Computed values

Task: estimate the r2SCAN result for Ga2Au7Ag2 [Immm].
Answer: formation energy -0.10 eV per atom

Q: What does r2SCAN+rVV10 give for BiNiBa2N [P4/mmm]?
A: The formation energy is -0.74 eV per atom.